First-principles data

[ωB97X-D3(BJ)] gaseous CF3SO3H⁻, doublet, in loosely held pieces, anion of: trifluoromethanesulfonic acid: integrated spin density on the C atom (Hirshfeld partitioning) = 0.66, integrated spin density on the S atom (Hirshfeld partitioning) = 0.06